Simulation summary

binary-encounter-Bethe (BEB) theory on G0W0 levels//ωB97X-D3(BJ) gives gaseous OsMe (name: methylosmium) (remark: not checked against measurements) an electron-impact ionization rate coefficient (Maxwellian electrons, kT = 2 eV) of 1.2e-15 m³/s, an electron-impact ionization rate coefficient (Maxwellian electrons, kT = 3 eV) of 6.1e-15 m³/s, an electron-impact ionization rate coefficient (Maxwellian electrons, kT = 5 eV) of 2.7e-14 m³/s and an electron-impact ionization rate coefficient (Maxwellian electrons, kT = 10 eV) of 1.1e-13 m³/s. HSE06 hybrid DFT gives Al on As's site in zinc-blende AlAs [F-43m] (net spin 2 μB at charge 0 and 1 μB at charge -1) (remark: such values missed their lab check) a relaxation energy (charge 0, from the geometry of charge -1) of 0.31 eV, a Huang Rhys factor (charge 0, from the geometry of charge -1) of 17, an effective phonon energy (charge 0, along the 0/-1 configuration coordinate) of 17 meV, a relaxation energy (charge -1, from the geometry of charge 0) of 0.29 eV, a Huang Rhys factor (charge -1, from the geometry of charge 0) of 16 and an effective phonon energy (charge -1, along the 0/-1 configuration coordinate) of 17 meV. PBEsol on HSE06 geometries predicts that H(i)-Ta(Hf) in o-HfO2 [Pca21, #29] (charge -3, spin 1/2, about C1 symmetry, nucleus: Hf with 7 O at 2.06 to 2.19 Å, 3.48 Å from the atom with the most spin) (remark: the electron may be partly the host's own) has a net spin on the atom (in its Voronoi cell) of 0.011 electrons. binary-encounter-Bethe (BEB) theory on G0W0 levels//ωB97X-D3(BJ) predicts that gaseous TeH(NCO) (name: hydrido(isocyanato)tellurium) (remark: this method missed its lab check) has a peak total electron-impact ionization cross section of 9.96 Å². r2SCAN meta-GGA gives Cl(i) in TiAl [P4/mmm, #123] (most stable site, Cl next to 1 Al and 4 Ti, host Al displaced off the lattice sites) (remark: run without spin, though r2SCAN would give the crystal moments; rough, from a coarse k-mesh) a relaxation volume of 22.5 Å³. r2SCAN+rVV10 predicts that Nb2 cluster on Ta(110) (lowest flat-lying form) has a shortest Nb-Nb distance within the cluster of 2.41 Å, a shortest distance to a surface Ta atom of 2.62 Å, a net Bader charge on the cluster of -0.16 e, a net Hirshfeld spin moment on the cluster of 0.0 μB and an adhesion energy against the free cluster frozen in this shape (positive if bound) of 9.38 eV. r2SCAN meta-GGA predicts that an ordered substitutional alloy with C occupying 1/8 of the P sites in InP [F-43m, #216] (neutral In8P7C cell of symmetry F-43m, in shear on (111) along [11-2], other stresses relaxed) has a volume change (at 21% shear strain) of -1.5 %, a volume change (at 24.5% shear strain) of -2.1 %, a volume change (at 28% shear strain) of -2.8 %, a volume change (at 31.5% shear strain) of -3.5 %, a volume change (at 35% shear strain) of -4.4 % and a volume change (at 36.8% shear strain) of -4.9 %. r2SCAN with a full core hole gives an O atom (of a hydroxyl; neighbours In at 2.18 Å (which has 6 O), In at 2.19 Å (6 O); H at 0.970 Å; 0.97 Å from the defect) at interstitial H (charge +1; as a hydroxyl; nearest metals In at 2.7 Å, In at 2.8 Å, Zn at 2.9 Å, Zn at 2.9 Å and Ga at 3.1 Å) in amorphous InGaZnO_x (In/Ga/Zn molar ratio 1/1/2) (remark: such values missed their lab check; a learned potential made the glass) a shift of the onset of the O K-edge absorption (relative to the same atom without the defect) of 1.89 eV and a shift of the centroid of the O K-edge absorption (relative to the same atom without the defect) of 0.88 eV. r2SCAN meta-GGA gives a Zn atom (bonded to 4 O; 3.13 Å from the defect) at an O vacancy holding one H (charge +1; as H on metal; the missing O was bonded to 2 Ga and 2 Zn; nearest metals Ga at 1.8 Å, Ga at 1.9 Å, Zn at 2.5 Å, Zn at 2.7 Å and Zn at 3.3 Å) in amorphous InGaZnO_x (In/Ga/Zn molar ratio 1/1/4) (remark: such values missed their lab check; a learned potential made the glass; includes a lasting rearrangement of the glass; the sign means little, as η is near 1) a quadrupole coupling C_Q of ⁶⁷Zn of 22.1 MHz and a field-gradient asymmetry η of 0.90. r2SCAN meta-GGA predicts that Y/Ta co-substituted Pca2₁ HfO2 (Y on 6.25% of cation sites, Ta on 6.25% of cation sites) ((001) film at +2% biaxial strain, one quasi-random Hf28Y2Ta2O64 cell, uniform polarization reversal with oxygen crossing the cation planes, through Pbcm) (remark: the same calculation in r2SCAN+rVV10 missed its lab check; real films switch at far lower fields) has an intrinsic coercive field from the path's steepest slope (forward) of 17.9 MV/cm and an intrinsic coercive field from the path's steepest slope (backward) of 18.0 MV/cm. ωB97M-V/SMD//B3LYP-D4 predicts that Si-Cl bond cleavage in Si(SiH3)3-Cl (cluster model of halogen-etched Si) by aqueous HF2⁻ (4 further explicit waters, etchant at 1 mol/L, associative path) (remark: this method missed its lab check; no saddle was found, so a constrained structure stands in for it) has an electronic energy of the first transition state relative to the separated reactants (Si-F forms) of -37.5 kJ/mol and an electronic energy of the second transition state relative to the separated reactants (Si-Cl breaks) of -73.7 kJ/mol. r2SCAN+rVV10 gives a shorted capacitor with a tetragonal BaTiO3 (001) ferroelectric layer (P4mm) on SrRuO3(001) with SrO termination and under Pt(001) (17 cation planes thick, ending in TiO2, cubic perovskite SrRuO3 and fcc Pt strained to fit the film, abrupt single-domain model, polarized away from the top interface, reached by spontaneous reversal from the opposite polarity) (remark: not checked against measurements; a band edge is near the Fermi level in r2SCAN+rVV10, so carriers may spill into the film) an out-of-plane zero-field polarization of the structure in the film's middle of 32.0 μC/cm². rev-vdW-DF2 with HSE06 band edges predicts that Ti(Al) in ordered AlSb0.125As0.875 [F-43m, #216] (an ordered alloy, on the 16e site with 4 As neighbours at a mean 2.48 Å, with the pure elements as reservoirs) (remark: not checked against measurements) has a formation energy with Fermi level in mid gap of 1.00 eV and a most stable charge with Fermi level in mid gap of 1 e. rev-vdW-DF2 gives the reaction SiH2I2* → SiHI2* + H* on Si-terminated MnP-type RhSi(011) (axes b < a < c) precovered with 4.4 PF3 per nm² (1.58 nm² cell) (remark: this method missed its lab check on clean surfaces' barriers; it binds differently on the clean surface; the clean surface's value is doubtful) an energy of the transition state less that on the clean surface, both relative to the gas of 1.21 eV. LAK on r2SCAN geometries gives a Zn atom (neighbours O at 2.02, 2.06, 2.08 and 2.18 Å; H at 1.69 Å; nearest metal In at 3.21 Å; 1.69 Å from the defect) at an O vacancy holding one H (charge -1; as H on metal; the missing O was bonded to 1 In, 1 Ga and 1 Zn; nearest metals In at 1.8 Å, Zn at 2.1 Å, Ga at 2.3 Å, In at 3.2 Å and In at 3.3 Å) in amorphous InGaZnO_x (In/Ga/Zn molar ratio 2/3/1) (remark: such values missed their lab check; a learned potential made the glass; it may ionize in a larger cell; metals trap two of the electrons, and in HSE06 such forms are almost never as stable as charge +1; includes a lasting rearrangement of the glass; the sign means little, as η is near 1) a quadrupole coupling C_Q of ⁶⁷Zn of 18.1 MHz and a field-gradient asymmetry η of 0.99. r2SCAN meta-GGA gives Be on Si's site next to Sc on Si's site in 4H-SiC [P63mc] (4H polytype, charge -1, C1 symmetry, local vibrational mode: the only one, mostly of atoms other than the defect's Be, in a phonon gap) (remark: the structure may be metastable in r2SCAN; the structure changed as it relaxed) a share of the mode's kinetic energy (on a C 1.82 Å from the defect's Be) of 0.39, a share of the mode's kinetic energy (on a C 1.81 Å from the defect's Be) of 0.13, a share of the mode's kinetic energy (on the defect's Be) of 0.07 and a share of the mode's kinetic energy (on a C 1.77 Å from the defect's Be) of 0.02.